Calculated properties

compound & symmetry & theory & energy above the hull (EAH) [meV per atom] & cohesive energy per atom [eV per atom] & density ρ [g cm⁻³] & formation energy with SOC [eV per atom] \\
\hline
MnSn2Se3 & Pnma & r2SCAN+rVV10 & 96 & 3.62 & 5.45 & -0.525 \\